formula, space group, method, remark, density of states within about 0.2 eV of the Fermi level [states/eV per atom]
Y3ScGeBiSe2, Pm, HSE03, -, 0.260
PtRh2Sc3, #123, DFT-PBEsol, "doubtful: the k-mesh, or the interpolation on it, may be too coarse", 0.472